First-principles data

[DFT-PBEsol] AlIrNbLi (P-42m), under biaxial strain of +0.8% in the (100) plane: density of states N(E) averaged over approximately EF ± 0.4 eV = 0.263 states/eV per atom, elastic strain energy = 1.360 meV atom⁻¹, average in-plane stress (tensile positive) = 1.837 GPa
[DFT-r2SCAN] Sn2SiGe2 (Cm): heat of formation = 0.09 eV atom⁻¹